Relaxed structures from a DFT study of Ba on Zn's site in MgZnSe2 (P-4m2)

They can include metastable forms and reference structures, such as a clean host or a free molecule. Learned potentials proposed many of the starting structures, and made any amorphous part.

A periodic cell (BaMg12Se24Zn11), relaxed in HSE06 with forces of up to 0.16 eV/Å left:
48
Lattice="-4.0806 -8.1612 -5.8158 4.0806 -8.1612 5.8158 -8.1612 4.0806 5.8158" pbc="T T T"
Zn -6.256 -6.167 -2.974
Se -2.128 -12.294 -1.615
Se -6.036 -4.153 -1.593
Se -6.096 -8.123 -1.478
Se -2.025 -8.55 -1.153
Se -2.02 -3.697 -1.182
Mg -0.101 -12.215 -0.139
Mg -8.074 -4.14 -0.11
Mg -8.153 -8.141 0.013
Mg -4.141 -8.228 0.146
Mg -4.15 -3.971 0.115
Mg 0.076 -3.953 0.133
Se -0.411 -14.301 1.196
Se -7.713 -2.039 1.213
Se -0.002 -6.107 1.436
Se -8.139 -6.09 1.531
Se -4.081 -6.091 1.518
Se -4.135 -10.283 1.608
Se 0.022 -10.335 1.552
Se -3.977 -1.945 1.612
Se 0.077 -1.907 1.601
Zn -2.005 -6.079 2.847
Zn -2.04 -10.236 2.897
Zn 2.02 -10.172 2.913
Zn -10.148 -6.157 2.94
Zn -6.101 -6.11 2.919
Ba -10.201 -2.053 2.903
Zn -6 -1.999 2.949
Zn -6.168 -10.235 2.961
Zn -1.951 -2.007 2.968
Se -1.988 -8.132 4.176
Se 1.944 -8.12 4.186
Se -6.149 -12.265 4.343
Se -6.128 -8.16 4.3
Se -6.12 -4.065 4.3
Se -2.032 -4.08 4.285
Se -6.136 0.024 4.335
Mg 3.949 -8.226 5.69
Mg -3.996 -8.109 5.696
Mg -0.025 -8.156 5.798
Mg -4.066 -4.087 5.807
Mg -0.008 -4.096 5.82
Mg -8.065 -4.182 5.936
Se -4.133 -6.145 7.317
Se -0.147 -6.133 7.331
Se -4.07 -2.042 7.317
Zn -6.14 -2.042 8.643
Zn -2.131 -6.121 8.737

A periodic cell (BaMg12Se24Zn11, charge +1, net moment 1 μB), relaxed in HSE06:
48
Lattice="-4.0806 -8.1612 -5.8158 4.0806 -8.1612 5.8158 -8.1612 4.0806 5.8158" pbc="T T T"
Zn -6.223 -6.189 -2.972
Ba -2.06 -5.769 -2.651
Se -2.111 -12.35 -1.605
Se -6.029 -4.158 -1.581
Se -6.114 -8.132 -1.464
Se -2.03 -8.481 -1.29
Se -2.054 -3.203 -0.997
Mg -8.103 -4.184 -0.102
Mg -4.114 -8.25 0.097
Mg -4.257 -3.907 0.205
Mg 0.114 -3.924 0.218
Se -0.301 -14.322 1.266
Se -7.866 -2.101 1.279
Se -0.029 -6.154 1.401
Se -0.006 -10.35 1.5
Se -8.134 -6.165 1.492
Se -4.042 -6.096 1.458
Se -4.106 -10.287 1.57
Se -4.034 -1.899 1.672
Se 0.065 -1.905 1.663
Zn -6.148 -10.257 2.919
Zn -2.046 -10.257 2.901
Zn -10.109 -6.192 2.924
Zn -6.09 -6.153 2.858
Zn -2.019 -6.105 2.854
Zn -6.095 -2.049 2.952
Zn -1.981 -2.01 3.006
Se -6.109 -8.189 4.249
Se -1.981 -8.163 4.185
Se -6.132 -12.289 4.297
Se 1.984 -8.157 4.255
Se -6.112 -4.127 4.266
Se -2.02 -4.108 4.273
Se -6.205 -0.012 4.328
Mg -8.216 -8.203 5.652
Mg -4.01 -8.201 5.675
Mg -0.052 -8.151 5.825
Mg -8.088 -4.217 5.845
Mg -4.065 -4.138 5.762
Mg -0.007 -4.112 5.814
Mg -4.11 -0.046 5.799
Se -4.087 -6.199 7.271
Se -0.112 -6.131 7.337
Se -4.074 -2.112 7.292
Zn -6.124 -5.995 8.532
Zn -6.141 -2.047 8.573
Zn -2.106 -6.151 8.735
Mg -4.107 -4.155 11.56

A periodic cell (BaMg12Se24Zn11, charge +4), relaxed in HSE06:
48
Lattice="-4.0806 -8.1612 -5.8158 4.0806 -8.1612 5.8158 -8.1612 4.0806 5.8158" pbc="T T T"
Se -4.022 -6.75 -3.896
Zn -6.276 -6.336 -2.798
Se -2.708 -7.946 -2.293
Se -2.118 -11.979 -1.628
Se -5.819 -4.227 -1.634
Se -6.288 -8.286 -1.4
Se -1.831 -3.042 -0.505
Mg -7.973 -4.251 -0.276
Mg -4.2 -8.187 -0.055
Mg -4.257 -3.966 0.343
Se -7.996 -2.257 1.199
Se -8.105 -6.222 1.338
Se -0.585 -2.033 1.265
Se -3.97 -10.186 1.469
Se -4.042 -6.181 1.474
Se -0.018 -6.207 1.644
Se -4.275 -1.921 1.713
Se 0.211 -10.438 1.763
Zn -6.086 -10.297 2.745
Zn -9.973 -5.995 2.742
Zn -6.096 -6.304 2.809
Zn -2.03 -10.297 2.94
Zn -6.319 -2.193 2.93
Ba -9.903 -0.8 2.919
Zn -2.114 -6.193 2.955
Zn -2.375 -2.14 3.132
Se -5.997 -12.32 4.143
Se -6.061 -8.314 4.218
Se -1.901 -8.238 4.227
Se -6.263 -4.275 4.248
Se -6.282 -0.087 4.214
Se -2.076 -4.195 4.337
Se 2.088 -7.737 4.459
Mg -8.114 -7.733 5.444
Mg -7.973 -12.25 5.621
Mg -3.938 -8.304 5.645
Mg -4.159 -4.245 5.758
Mg -0.03 -4.064 5.827
Mg -4.267 -0.19 5.782
Mg -0.004 -8.165 5.886
Mg -7.81 -0.129 6.117
Mg -7.689 -4.219 6.263
Se 0.025 -6.107 7.323
Se -4.118 -2.196 7.288
Se -4.149 -6.293 7.358
Zn -2.034 -6.193 8.64
Zn -6.048 -1.831 8.7
Zn -5.908 -5.549 8.873

A periodic cell (BaMg12Se24Zn11, charge +3, net moment 1 μB), relaxed in HSE06 with forces of up to 0.24 eV/Å left:
48
Lattice="-4.0806 -8.1612 -5.8158 4.0806 -8.1612 5.8158 -8.1612 4.0806 5.8158" pbc="T T T"
Se -4.009 -6.726 -3.795
Zn -6.303 -6.414 -2.779
Se -2.619 -7.744 -2.158
Se -6.065 -4.264 -1.662
Se -2.121 -12.036 -1.526
Se -6.342 -8.341 -1.344
Se -2.171 -3.303 -0.927
Mg -8.109 -4.265 -0.17
Mg -4.216 -8.148 -0.042
Mg 0 -4.12 0.118
Mg -4.347 -4.073 0.163
Se -7.485 -2.1 0.989
Se -4.06 -10.2 1.46
Se -4.08 -6.171 1.525
Se -8.189 -6.141 1.541
Se 0.012 -6.131 1.567
Se -4.033 -2.057 1.649
Se -0.104 -2.138 1.59
Se 0.119 -10.427 1.655
Ba -9.727 -0.864 2.496
Zn -6.107 -10.296 2.827
Zn -10.273 -5.998 2.777
Zn -2.096 -10.347 2.881
Zn -6.11 -6.253 2.874
Zn -2.051 -6.139 2.892
Zn -6.062 -2.123 2.985
Zn 2.113 -9.78 3.07
Zn -2.054 -2.164 3.075
Se -1.779 -8.246 4.092
Se -6.309 -0.056 4.248
Se -6.126 -12.304 4.257
Se -5.986 -8.293 4.303
Se -6.23 -4.198 4.279
Se 2.099 -7.829 4.434
Se -2.072 -4.218 4.382
Mg -8.114 -7.765 5.412
Mg -3.766 -8.049 5.529
Mg -4.15 -4.121 5.804
Mg -8.099 3.88 5.812
Mg 0.036 -8.252 5.864
Mg -0.026 -4.141 5.881
Mg -4.322 -0.059 5.894
Mg -7.753 -4.184 6.234
Se -4.159 -6.209 7.341
Se -0.028 -6.207 7.344
Se -4.12 -2.104 7.353
Zn -2.068 -6.16 8.69
Zn -6.089 -1.829 8.746

A periodic cell (BaMg12Se24Zn11, charge +2), relaxed in DD-RSH-CAM with forces of up to 0.23 eV/Å left:
48
Lattice="-4.0806 -8.1612 -5.8158 4.0806 -8.1612 5.8158 -8.1612 4.0806 5.8158" pbc="T T T"
Zn -1.998 -10.237 -2.673
Zn -6.632 -6.205 -2.624
Se -6.134 -4.128 -1.545
Se -2.01 -12.338 -1.414
Se -6.232 -8.209 -1.409
Se -2.04 -8.456 -1.069
Se -2.018 -3.655 -1.069
Mg -8.376 -4.286 -0.402
Mg -4.189 -8.196 0.126
Mg -8.249 -8.077 0.143
Mg -4.165 -4.099 0.06
Mg 0.015 -8.373 0.346
Mg 0.021 -3.796 0.365
Se -4.184 -10.278 1.535
Se -4.099 -6.104 1.52
Se -0.005 -6.086 1.465
Se -8.329 -5.943 1.471
Se -4.094 -2.028 1.542
Se 0.043 -10.429 1.707
Se 0.067 -1.765 1.767
Zn -6.219 -5.95 2.699
Zn -6.262 -10.247 2.804
Zn -2.131 -10.241 2.841
Zn -2.026 -6.117 2.872
Zn 2.013 -6.102 2.908
Zn -2.043 -2.065 2.936
Zn 2.07 -10.117 3.047
Zn -5.402 -2.001 3.484
Ba -8.858 -1.992 3.586
Se -6.332 -8.038 3.933
Se -6.315 -12.422 3.977
Se -2.015 -8.198 4.222
Se -2.097 -4.111 4.309
Se 2.089 -8.049 4.368
Se -6.246 -4.079 4.36
Se -6.237 0.06 4.384
Mg -4.259 -7.915 5.283
Mg 0 -8.223 5.749
Mg -8.043 -12.242 5.769
Mg -8.029 -8.147 5.757
Mg -4.12 -4.178 5.843
Mg -0.032 -4.078 5.787
Se -4.758 -10.165 6.345
Se -7.021 -10.188 7.05
Se -4.252 -6.294 7.209
Se -0.054 -6.187 7.225
Se -4.208 -2.075 7.218
Zn -2.172 -6.288 8.465

A periodic cell (BaMg12Se24Zn11, charge +1, net moment 1 μB), relaxed in DD-RSH-CAM:
48
Lattice="-4.0806 -8.1612 -5.8158 4.0806 -8.1612 5.8158 -8.1612 4.0806 5.8158" pbc="T T T"
Zn -6.18 -6.237 -3.018
Se -6.12 -4.184 -1.662
Se -2.087 -12.19 -1.541
Se -6.158 -8.155 -1.467
Se -2.003 -8.184 -1.37
Se -2.202 -3.301 -0.789
Mg -8.147 -4.265 -0.159
Mg -0.067 -12.288 -0.069
Mg -4.096 -8.208 0.016
Mg -4.439 -4.099 0.166
Mg 0.104 -3.92 0.25
Se -7.626 -2.168 1.117
Se -0.123 -14.305 1.398
Se 0.006 -6.111 1.433
Se 0.031 -10.3 1.528
Se -4.114 -10.248 1.502
Se -8.151 -6.188 1.483
Se -4.102 -6.161 1.518
Se -3.874 -1.979 1.501
Se 0.107 -1.882 1.65
Zn -2.014 -6.076 2.835
Zn -6.146 -10.265 2.885
Zn -2.059 -10.244 2.852
Zn -6.136 -6.229 2.911
Zn -5.988 -2.155 2.919
Zn 1.963 -9.931 2.957
Zn -10.093 -6.032 2.987
Zn -1.908 -2.045 3.037
Ba -9.869 -1.419 2.996
Se -1.968 -8.151 4.154
Se -6.164 -12.322 4.267
Se -6.131 -8.253 4.322
Se 2.034 -7.946 4.295
Se -6.105 -4.171 4.303
Se -2.063 -4.127 4.331
Se -6.243 -0.092 4.287
Mg -3.972 -8.201 5.634
Mg -0.021 -8.127 5.745
Mg -0.012 -4.119 5.819
Mg -4.144 -0.074 5.796
Mg -8.121 -4.161 5.867
Mg -4.099 -4.214 5.855
Se -0.109 -6.167 7.307
Se -4.088 -2.116 7.277
Se -4.203 -6.31 7.372
Zn -2.115 -6.194 8.706
Zn -6.117 -1.914 8.65
Mg -4.094 -4.081 11.595

A periodic cell (BaMg12Se24Zn11), relaxed in DD-RSH-CAM:
48
Lattice="-4.0806 -8.1612 -5.8158 4.0806 -8.1612 5.8158 -8.1612 4.0806 5.8158" pbc="T T T"
Zn -6.258 -6.167 -2.97
Se -2.13 -12.294 -1.596
Se -6.035 -4.15 -1.576
Se -6.096 -8.125 -1.462
Se -2.018 -3.688 -1.162
Se -2.026 -8.557 -1.135
Mg -0.1 -12.215 -0.139
Mg -8.075 -4.14 -0.11
Mg -8.152 -8.142 0.014
Mg -4.141 -8.228 0.147
Mg -4.148 -3.973 0.116
Mg 0.079 -3.956 0.134
Se -0.424 -14.301 1.175
Se -7.71 -2.039 1.195
Se -0.001 -6.107 1.426
Se 0.022 -10.333 1.536
Se -8.139 -6.092 1.515
Se -4.082 -6.092 1.505
Se -4.134 -10.284 1.592
Se -3.981 -1.944 1.593
Se 0.073 -1.91 1.586
Zn -2.006 -6.079 2.849
Zn -2.04 -10.236 2.897
Zn 2.022 -10.17 2.912
Zn -10.149 -6.159 2.939
Zn -6.102 -6.11 2.919
Ba -10.202 -2.052 2.901
Zn -6.001 -1.999 2.949
Zn -6.168 -10.235 2.96
Zn -1.956 -2.007 2.968
Se -1.988 -8.133 4.191
Se 1.944 -8.12 4.205
Se -6.127 -8.161 4.312
Se -6.119 -4.065 4.315
Se -2.034 -4.08 4.3
Se -6.133 0.026 4.35
Se -6.147 -12.265 4.354
Mg 3.953 -8.227 5.69
Mg -3.997 -8.109 5.695
Mg -0.026 -8.155 5.797
Mg -4.067 -4.087 5.807
Mg -0.011 -4.096 5.82
Mg -8.065 -4.18 5.935
Se -4.129 -6.144 7.3
Se -0.143 -6.132 7.313
Se -4.07 -2.042 7.301
Zn -6.138 -2.042 8.645
Zn -2.128 -6.121 8.736

A periodic cell (BaMg12Se24Zn11, charge +1, net moment 1 μB), relaxed in DD-RSH-CAM:
48
Lattice="-4.0806 -8.1612 -5.8158 4.0806 -8.1612 5.8158 -8.1612 4.0806 5.8158" pbc="T T T"
Zn -6.22 -6.191 -2.969
Ba -2.06 -5.761 -2.649
Se -2.113 -12.352 -1.594
Se -6.028 -4.156 -1.566
Se -6.114 -8.133 -1.447
Se -2.032 -8.46 -1.285
Se -2.052 -3.205 -0.995
Mg -8.103 -4.183 -0.101
Mg -4.112 -8.248 0.096
Mg -4.261 -3.907 0.209
Mg 0.12 -3.928 0.222
Se -0.289 -14.318 1.262
Se -7.882 -2.102 1.275
Se -0.029 -6.155 1.386
Se -4.04 -6.095 1.441
Se -0.012 -10.351 1.479
Se -8.134 -6.164 1.476
Se -4.108 -10.286 1.554
Se 0.063 -1.906 1.646
Se -4.037 -1.898 1.658
Zn -6.151 -10.257 2.916
Zn -2.048 -10.257 2.898
Zn -10.109 -6.187 2.929
Zn -6.089 -6.154 2.857
Zn -2.018 -6.105 2.854
Zn -6.1 -2.051 2.953
Zn -1.982 -2.01 3.009
Se -1.982 -8.164 4.198
Se -6.129 -12.288 4.31
Se -6.11 -8.19 4.263
Se 1.986 -8.186 4.289
Se -6.112 -4.13 4.282
Se -2.02 -4.109 4.287
Se -6.204 -0.012 4.342
Mg -8.218 -8.206 5.649
Mg -4.012 -8.207 5.674
Mg -0.059 -8.148 5.83
Mg -8.094 -4.215 5.842
Mg -4.063 -4.136 5.761
Mg -0.006 -4.11 5.811
Mg -4.109 -0.046 5.802
Se -4.077 -6.202 7.248
Se -0.108 -6.127 7.322
Se -4.079 -2.112 7.278
Zn -6.122 -5.989 8.511
Zn -6.144 -2.063 8.584
Zn -2.102 -6.151 8.734
Mg -4.097 -4.148 11.567

A periodic cell (BaMg12Se24Zn11, charge +4), relaxed in DD-RSH-CAM with forces of up to 0.11 eV/Å left:
48
Lattice="-4.0806 -8.1612 -5.8158 4.0806 -8.1612 5.8158 -8.1612 4.0806 5.8158" pbc="T T T"
Se -4.015 -6.74 -3.899
Zn -6.275 -6.329 -2.794
Se -2.717 -7.931 -2.305
Se -2.117 -11.973 -1.613
Se -5.822 -4.223 -1.612
Se -6.284 -8.284 -1.388
Se -1.806 -3.052 -0.494
Mg -7.979 -4.248 -0.267
Mg -4.192 -8.179 -0.065
Mg -4.246 -3.96 0.34
Se -8.011 -2.253 1.199
Se -8.117 -6.227 1.321
Se -0.562 -2.035 1.256
Se -3.969 -10.176 1.45
Se -4.04 -6.176 1.453
Se -0.015 -6.222 1.632
Se -4.265 -1.916 1.699
Se 0.214 -10.44 1.757
Zn -6.086 -10.296 2.739
Zn -10.013 -6.004 2.709
Zn -6.101 -6.308 2.799
Zn -2.033 -10.296 2.942
Zn -6.313 -2.2 2.927
Ba -9.91 -0.793 2.914
Zn -2.113 -6.196 2.952
Zn -2.361 -2.14 3.132
Se -5.999 -12.319 4.158
Se -6.066 -8.315 4.233
Se -1.905 -8.238 4.244
Se -6.275 -0.092 4.223
Se -6.256 -4.284 4.258
Se -2.074 -4.198 4.351
Se 2.087 -7.736 4.491
Mg -8.116 -7.737 5.45
Mg -7.97 -12.236 5.628
Mg -3.945 -8.306 5.647
Mg -4.157 -4.254 5.761
Mg -0.028 -4.057 5.824
Mg -4.263 -0.196 5.781
Mg -0.013 -8.153 5.894
Mg -7.807 -0.151 6.108
Mg -7.693 -4.23 6.254
Se -4.156 -6.301 7.347
Se 0.026 -6.094 7.314
Se -4.126 -2.204 7.276
Zn -2.037 -6.193 8.64
Zn -6.05 -1.834 8.714
Zn -5.906 -5.543 8.884

A periodic cell (BaMg12Se24Zn11, charge +3, net moment 1 μB), relaxed in DD-RSH-CAM with forces of up to 0.21 eV/Å left:
48
Lattice="-4.0806 -8.1612 -5.8158 4.0806 -8.1612 5.8158 -8.1612 4.0806 5.8158" pbc="T T T"
Se -4.006 -6.725 -3.801
Zn -6.312 -6.409 -2.786
Se -2.613 -7.741 -2.132
Se -6.078 -4.263 -1.662
Se -2.117 -12.033 -1.506
Se -6.351 -8.338 -1.348
Se -2.187 -3.316 -0.893
Mg -8.112 -4.265 -0.169
Mg -4.233 -8.146 -0.049
Mg 0.014 -4.116 0.126
Mg -4.382 -4.085 0.166
Se -7.514 -2.117 0.991
Se -4.056 -10.189 1.447
Se -8.184 -6.152 1.521
Se -4.084 -6.175 1.51
Se 0.013 -6.138 1.543
Se 0.12 -10.409 1.647
Se -4.008 -2.055 1.609
Se -0.087 -2.133 1.581
Ba -9.716 -0.865 2.515
Zn -6.107 -10.293 2.826
Zn -10.259 -6.001 2.783
Zn -2.095 -10.334 2.885
Zn -6.113 -6.265 2.875
Zn -2.047 -6.134 2.883
Zn -6.047 -2.133 2.964
Zn 2.109 -9.766 3.078
Zn -2.049 -2.164 3.069
Se -1.787 -8.23 4.105
Se -6.126 -12.304 4.266
Se -5.995 -8.301 4.326
Se -6.206 -4.203 4.284
Se -6.306 -0.069 4.254
Se -2.068 -4.216 4.385
Se 2.107 -7.818 4.461
Mg -8.118 -7.788 5.44
Mg -3.77 -8.075 5.543
Mg -4.135 -4.126 5.806
Mg -8.086 3.887 5.818
Mg 0.026 -8.23 5.858
Mg -0.031 -4.123 5.876
Mg -4.32 -0.07 5.891
Mg -7.764 -4.183 6.202
Se -4.156 -6.206 7.335
Se -0.033 -6.19 7.323
Se -4.126 -2.112 7.345
Zn -2.062 -6.162 8.694
Zn -6.095 -1.828 8.749

A periodic cell (BaMg12Se24Zn11, charge +1, net moment 1 μB), relaxed in DD-RSH-CAM:
48
Lattice="-4.0806 -8.1612 -5.8158 4.0806 -8.1612 5.8158 -8.1612 4.0806 5.8158" pbc="T T T"
Zn -6.19 -6.194 -2.956
Zn -2.019 -10.176 -2.802
Se -6.072 -4.066 -1.564
Se -2.111 -12.245 -1.518
Se -6.182 -8.118 -1.434
Se -2.068 -8.252 -1.335
Se -2.104 -3.596 -1.111
Mg -8.2 -4.385 -0.226
Mg -0.091 -12.274 -0.041
Mg -4.139 -8.164 0.06
Mg -0.019 -8.214 0.079
Mg -4.199 -4.019 0.157
Mg 0.018 -3.928 0.172
Se -7.396 -2.208 0.842
Se -0.003 -6.088 1.445
Se -0.12 -14.268 1.469
Se 0.021 -10.273 1.508
Se -4.13 -10.224 1.528
Se -8.212 -6.187 1.513
Se -4.12 -6.113 1.542
Se -3.937 -1.947 1.573
Se 0.06 -1.915 1.627
Zn -2.047 -10.182 2.826
Zn -2.02 -6.027 2.842
Ba -9.637 -1.717 2.814
Zn -6.173 -10.245 2.885
Zn 1.98 -10.067 2.95
Zn -6.164 -6.17 2.904
Zn -5.874 -2.086 2.961
Zn -1.951 -2.001 3.018
Se -1.905 -8.111 4.155
Se -6.224 -12.301 4.273
Se -6.17 -8.221 4.308
Se 2.024 -8.041 4.275
Se -6.191 -4.11 4.293
Se -2.089 -4.078 4.339
Se -6.26 -0.048 4.277
Mg -3.973 -8.102 5.52
Mg 0.02 -8.125 5.806
Mg 4.005 -8.145 5.82
Mg -4.145 -4.169 5.821
Mg -0.045 -4.085 5.827
Mg -4.185 -0.068 5.806
Se -4.184 -6.285 7.291
Se -0.089 -6.116 7.339
Se -4.119 -2.104 7.285
Zn -2.139 -6.169 8.676
Zn -6.147 -1.976 8.678
